free-standing Hf0.5Zr0.5O2 slab (parent phase: non-polar orthorhombic Pbcn, orientation: (011), cation layers: 8), indices based on a 4.9 × 5.7 × 5.2 Å unit cell, layered Hf/Zr ordering, 3 adsorbed H2O per face, 38 Å² surface cell by LDA on r2SCAN+rVV10 geometries (remark: not checked against measurements) => energy with respect to the bulk monoclinic (P21/c) phase and isolated H2O at 0 K 53.2 meV per cation, E(parent bulk) − E(monoclinic P21/c bulk) 194.4 meV per cation